First-principles data

| Crystal | System | Method | Remark | Result |
|---|---|---|---|---|
| Ti-doped InGaZnO4 (R3m, 25% of Zn sites substituted, 3.1×10²¹ cm⁻³) | non-SOC calculation, crystal with distinct Ga and Zn layers, ordered array of charge-neutral dopants, undoped lattice constants from r2SCAN | LAK on r2SCAN geometries | not checked against measurements; dopant states pin the Fermi level, so the carrier count is an estimate; the valence band edge is ill-defined | shift on doping of the fourth-lowest level into which the valence band edge splits (majority spin) -0.447 eV; spectral weight of the fourth-lowest level into which the valence band edge splits (majority spin) 41 %; shift on doping of the fifth-lowest level into which the valence band edge splits (majority spin) 5.423 eV; spectral weight of the fifth-lowest level into which the valence band edge splits (majority spin) 18 % |
| In2O3 (Ia-3) with Si on 6.25% of the In sites (1.9×10²¹ cm⁻³) | periodic array of neutral dopants, site beside 6 O, at the undoped r2SCAN lattice, site symmetry -3, no spin-orbit coupling | HSE06 on r2SCAN geometries | not checked against measurements; another form is close in energy, and other methods may prefer it | shift on doping of the fourth-lowest level into which the valence band edge splits 0.103 eV; spectral weight of the fourth-lowest level into which the valence band edge splits 26 % |